| formula | symmetry | theory | remark | result |
|---|---|---|---|---|
| alpha-dipotassium tetrabromozincate | - | r2SCAN+rVV10 | - | Pugh's ductility index (B/G) 3.00; longitudinal wave velocity 2.46 km/s; transverse wave speed cT 1.18 km/s; Debye-averaged speed of sound 1.33 km/s; ΘD 124 K; minimum lattice thermal conductivity κ_min 0.27 W/m-K |
| manganese metatitanate | C2/m | HSE06 hybrid DFT | - | computed minimum direct band gap 3.76 eV |
| Sc8As3PS4 | R-3m | r2SCAN meta-GGA | metallic, and in good metals electrons carry most of the heat | Pugh's ductility index (B/G) 1.45; longitudinal wave velocity 6.77 km/s; transverse wave speed cT 4.06 km/s; Debye-averaged speed of sound 4.49 km/s; ΘD 501 K; minimum lattice thermal conductivity κ_min 1.2 W/m-K |
| Zn4AgY | F-43m | r2SCAN meta-GGA | - | density of states at the Fermi energy 0.50 per eV per atom |